Computed values

PBEsol predicts that monoclinic Zn5Ge (C2/m) has a lowest optical phonon at the zone centre (negative if imaginary) of 75.73 cm⁻¹.

HSE06+D3(BJ) gives trigonal W3MoS3Se5 (P3m1) (at 1.5 GPa) a lowest optical phonon at the zone centre (negative if imaginary) of 25.65 cm⁻¹.

r²SCAN+rVV10 gives triclinic NiO2F2 (P-1) a lowest optical phonon at the zone centre (negative if imaginary) of 162.8 cm⁻¹.

PBEsol predicts that orthorhombic Rb2K2Sr3CaSb4 (Fmm2) has a lowest optical phonon at the zone centre (negative if imaginary) of 32.45 cm⁻¹.

PET-OMat-S (machine-learned potential) predicts that rhombohedral SnGe3S2Se2 (R3m) (-1.5% biaxial strain in the (0001) plane) has a lowest optical phonon at the zone centre (negative if imaginary) of 38.62 cm⁻¹.

HSE06 predicts that CoMoCu (P4/nmm) (on the lattice of TiMoCu) has a lowest optical phonon at the zone centre (negative if imaginary) of -160.7 cm⁻¹.

r²SCAN+rVV10 gives 3R graphite (C) (at 3 GPa) a lowest optical phonon at the zone centre (negative if imaginary) of 873.0 cm⁻¹.

PBEsol predicts that ilmenite-type MgGeO3 (R-3) (-2% uniaxial strain along [0001]) has a lowest optical phonon at the zone centre (negative if imaginary) of 201.1 cm⁻¹, a mean electronic relative permittivity of 3.682, a long-wavelength refractive index (mean over directions) of 1.919 and a birefringence (extraordinary less ordinary index) of -0.102. As measured, unstrained MgGeO3 (phase not stated) has a refractive index of 1.759 (at 589 nm, greatest principal value).

PBEsol predicts that monoclinic LiCuGa2Se2S2 (C2) (+2.4% biaxial strain in the (010) plane, other dimensions held) has a lowest optical phonon at the zone centre (negative if imaginary) of 73.36 cm⁻¹.

MACE-MPA-0 (machine-learned potential) gives YPt2Cu3 (Imm2) a lowest optical phonon at the zone centre (negative if imaginary) of 55.37 cm⁻¹.

PET-OMAD-S (machine-learned potential) gives rhombohedral PbCdSTe (R3m) a lowest optical phonon at the zone centre (negative if imaginary) of 36.61 cm⁻¹.

LDA gives orthorhombic Sn3PbSi2 (Imm2) a lowest optical phonon at the zone centre (negative if imaginary) of 39.89 cm⁻¹.

HSE06+D3(BJ) gives monoclinic ZrTe2S (P21/m) a lowest optical phonon at the zone centre (negative if imaginary) of 62.46 cm⁻¹.

PET-OMat-S (machine-learned potential) gives tetragonal YRu2GeSi (I4mm) a lowest optical phonon at the zone centre (negative if imaginary) of 122.9 cm⁻¹.

vdW-DF3-opt2 gives D022 TaAl3 (-1.5% biaxial strain in the (100) plane) a lowest optical phonon at the zone centre (negative if imaginary) of 166.3 cm⁻¹.

PET-OMat-S (machine-learned potential) predicts that monoclinic In2BNAs2 (Cm) (on the lattice of In2BNP2) has a lowest optical phonon at the zone centre (negative if imaginary) of 41.94 cm⁻¹.

optB88-vdW predicts that hexagonal Li5Pd (P-62m) (on the lattice of Mg5Pd) has a lowest optical phonon at the zone centre (negative if imaginary) of 90.92 cm⁻¹.

HSE06 predicts that tetragonal Zr2Si (I4/mcm) (+1.6% biaxial strain in the (001) plane, other dimensions held) has a lowest optical phonon at the zone centre (negative if imaginary) of 143.6 cm⁻¹.

EAM (force field) gives trigonal Pt3Au2Cu (P-3m1) a lowest optical phonon at the zone centre (negative if imaginary) of 30.37 cm⁻¹.

SevenNet-0+D3(BJ) (machine-learned potential) gives orthorhombic SrO3 (Aea2) a lowest optical phonon at the zone centre (negative if imaginary) of 56.41 cm⁻¹.

r²SCAN predicts that hexagonal BaAuO2 (P63/mmc) (+2.25% shear strain between [0001] and [11-20]) has a lowest optical phonon at the zone centre (negative if imaginary) of 25.10 cm⁻¹.

PBEsol predicts that orthorhombic Ga2Al3As3Sb2 (Imm2) (+3% biaxial strain in the (001) plane, other dimensions held) has a lowest optical phonon at the zone centre (negative if imaginary) of 52.09 cm⁻¹.

PBEsol predicts that tetragonal Zr3AuZn2 (P4mm) has a lowest optical phonon at the zone centre (negative if imaginary) of 73.54 cm⁻¹, a resistivity from phonons at 300 K (in the basal plane) of 40.35 μΩ cm, a resistivity from phonons at 300 K (along c) of 123.5 μΩ cm, an electron-phonon coupling constant λ of 0.334 and an electrons' mean free path at 300 K of 4.901 nm.

HSE06 predicts that rhombohedral CsNa2RhCl6 (R-3) (at 6 GPa) has a lowest optical phonon at the zone centre (negative if imaginary) of 58.57 cm⁻¹.